Calculated properties

Hafnium at the niobium position (Hf_Nb) in Mo1 Nb2 W2 (#139) (10% Hf) was studied in DFT (r2SCAN), where its DOS within ~0.4 eV of E_F equals 0.557 states/eV per atom.
A neutral vacant calcium site (Va_Ca) (12-fold site) in Al2 Ca3 Ge2 (#71) (35-atom cell) was studied in DFT-PBE, where its DOS within ~0.4 eV of E_F equals 0.302 states/eV per atom.
A neutral As-on-Mo antisite in WMoP3As (Cm) (36-atom cell) was studied in DFT (LDA), where its DOS within ~0.4 eV of E_F equals 0.210 states/eV per atom.
A neutral silicon-on-tungsten antisite (Si_W) in Nb1 Si6 W2 (#21) (36-atom cell) was studied in DFT-PBEsol, where its DOS within ~0.4 eV of E_F equals 0.313 states/eV per atom.
A free-standing 2D crystal of Cr1 Pt1 Se4 was studied in DFT (r2SCAN) (remark: doubtful), where its DOS within ~0.4 eV of E_F equals 0.466 states/eV per atom and its spin polarisation near the Fermi level equals 36.79 %.
C4 Nb2 Ta1 Ti1 (#10) was studied in DFT-PBEsol, where its DOS within ~0.4 eV of E_F equals 0.331 states/eV per atom.
C1 Hf1 N2 Ti2 (#44) was studied in r2SCAN+rVV10, where its DOS within ~0.4 eV of E_F equals 0.337 states/eV per atom.
C5 Mo1 Si4 (#156) was studied in DFT (r2SCAN), where its DOS within ~0.4 eV of E_F equals 0.216 states/eV per atom.